clean GaN(10-10), etch step *GaCl + Cl2(g) → *GaCl-Cl + Cl (on 1 N) (Cl2 splitting its Cl-Cl bond; once the site has reacted with 1 Cl2), in-plane supercell area: 0.99 nm2 by r2SCAN+rVV10 (remark: the saddle covers only a later part of the step) -> QTAIM charge of the reacting Ga atom in the transition state 1.67 e, QTAIM charge of the reacting N atom in the transition state -1.15 e
the reaction SiH3Cl* → SiH3* + Cl* on Si-terminated NiSi2(111) precovered with 3.3 (EtCp) per nm², 1.54 nm² cell by RPBE//rev-vdW-DF2 (remark: the layer rearranges into a lower form than its reference; the layer has a lower arrangement that the search missed; the barrier may be too high, as the path starts above the reactants' lowest state; the surface itself rearranges; the search may have missed a lower arrangement of the layer) -> activation energy of the reverse reaction from the separately adsorbed products 1.22 eV
polar Pca2₁ phase of HfO2 with 3.12 cat.% Gd and 3.12 cat.% Ta, relaxed lattice parameters and positions (zero stress), one Hf30GdTaO64 SQS, no configurational averaging by r2SCAN (remark: not checked against measurements) -> polycrystalline bulk modulus in the Hill approximation 216 GPa, G_H 115 GPa
single N2 molecule in an interstitial position in amorphous 1:1 In-Ga oxide, at a site beside a void where it rests at charge 0 as an N2 molecule, with N bonded to In at 2.44 Å, and N bonded to In at 2.47 Å, Fermi level at the conduction band minimum, against N2 gas by HSE06 (relaxed in HSE06) (remark: a learned potential made the glass; not checked against measurements; without dispersion; one site in one model; includes a lasting rearrangement of the glass) -> E^f (q = 0) 2.30 eV
Si-I, pair made of a substitutional sulfur atom and a substitutional tin atom (S_Si–Sn_Si), charge +2, atom: Si with 3 Si at 2.35 to 2.37 Å and 1 S at 2.39 Å, 2.4 Å from the defect by r2SCAN ΔSCF (remark: such values missed their lab check; one k-point can split like atoms by about 0.3 eV; the frozen core may make Si's shifts 10 to 20% too large; less sure, as charge may have moved towards the hole) -> Si 2p core-level shift (CLS) referenced to the ideal bulk crystal 1.52 eV, final-state contribution to the Si 2p core-level shift relative to the perfect crystal -0.06 eV
clean (0001) facet of Ru, reaction Ru(EtCp)2 → C14H17Ru* + H* (by C-H scission; Ru(EtCp)2 = bis(ethylcyclopentadienyl)ruthenium) at a full inhibitor layer of 1,2-ethanedithiol (bound by ethanedithiol → C2H5S2* + ½ H2; 3.2 per nm²), less one molecule per cell,, 1.57 nm² periodic slab model by r2SCAN+rVV10 (remark: not checked against measurements) -> transition-state energy referenced to the reactants at infinite separation -0.65 eV, reaction barrier from the adsorbed state 0.59 eV, ΔE_TS = E_TS(with inhibitor) − E_TS(without inhibitor), best site on each surface 1.65 eV, energy change of reaction from isolated reactants to adsorbed products -1.48 eV
wurtzite AlN doped with 25% Sc on the cation sites, unstressed, one Al36Sc12N48 SQS, uniform polarity inversion across the flat-layer hexagonal state by HSE06 on r2SCAN+rVV10 geometries (remark: not checked against measurements) -> energy barrier for polarization reversal 115.3 meV per formula unit
the reaction NHNH* → 2 NH* on Rh(111) by harmonic transition-state theory on optB88-vdW//rev-vdW-DF2 (remark: the same calculation in rev-vdW-DF2 missed its lab check on barriers) -> log₁₀ of the forward rate constant k_f (s⁻¹) at 200 °C 5.0, log₁₀ of the forward rate constant k_f (s⁻¹) at 300 °C 6.4, log₁₀ of the forward rate constant k_f (s⁻¹) at 400 °C 7.4, log10 of the site-normalized backward rate constant in s⁻¹ at unit coverages, 300 °C -8.5, log10 of the reaction probability per incident gas molecule at 300 °C 0.0
cubic intermetallic LaIn3 (Pm-3m, no. 221), DFT-r2SCAN optimised crystal structure by PBEsol -> ballistic conductance per unit area across the (001) plane 0.600 ×10¹⁵ S/m², ballistic conductance per unit area across the (110) plane 0.603 ×10¹⁵ S/m², ballistic conductance per unit area across the (111) plane 0.591 ×10¹⁵ S/m²
amorphous indium gallium zinc oxide with an atomic ratio of In:Ga:Zn = 5:1:6, O atom (neighbours Ga at 1.80 Å (which has 3 O), Zn at 2.10 Å (4 O), In at 2.32 Å (6 O), In at 2.34 Å (6 O); 2.58 Å from the defect) at an O vacancy (charge +1; the missing O was bonded to 1 In, 1 Ga and 2 Zn; nearest metals Ga at 1.7 Å, Zn at 1.8 Å, Zn at 2.0 Å, In at 2.6 Å and Zn at 3.3 Å) by HSE06 on r2SCAN geometries (remark: not checked against measurements; a learned potential made the glass; this form is never the stable one in HSE06) -> ¹⁷O a_iso -27.3 MHz, principal ¹⁷O hyperfine coupling constant of smallest magnitude -17.0 MHz, ¹⁷O hyperfine principal value (intermediate in magnitude) -17.1 MHz, ¹⁷O hyperfine principal value (largest in magnitude) -47.9 MHz
amorphous indium gallium zinc oxide with an atomic ratio of In:Ga:Zn = 2:1:1, O atom (bonded to 1 In and 3 Zn; to 1 In and 4 Zn without the defect; 3.70 Å from the defect) at interstitial H (charge -1; as a hydroxyl; nearest metals In at 2.5 Å, Zn at 2.6 Å, Ga at 2.6 Å, In at 2.6 Å and In at 3.0 Å) by r2SCAN (remark: not checked against measurements; a learned potential made the glass; it may ionize in a larger cell; metals trap two of the electrons, and in HSE06 such forms are almost never as stable as charge +1; includes a lasting rearrangement of the glass; without the cell's charged background, about 0.2 eV higher per unit of positive charge; with the core hole its sign may differ) -> ΔE_B(O 1s, initial state) with respect to the pristine-film O average -0.20 eV, initial-state O 1s core-level shift (CLS) from the same atom's binding energy in the pristine structure -0.09 eV
amorphous In-Ga-Zn oxide (In:Ga:Zn = 5:1:3), Zn atom (bonded to 4 O at 1.93 to 2.03 Å), defect-free, quenched sample 4 by r2SCAN (remark: such values missed their lab check; a learned potential made the glass) -> QCC C_Q for Zn-67 21.8 MHz, EFG asymmetry parameter η 0.43